{"formula": "orthorhombic Au1 Co2 Sn2", "sg": "Pmma", "xc": "PBEsol", "ΔH_f [eV per atom]": -0.1}
{"formula": "monoclinic Ca2 Ga3 Ge1 N4 Sr2", "sg": "Pm", "xc": "HSE06", "theoretical bandgap [eV]": 0.0}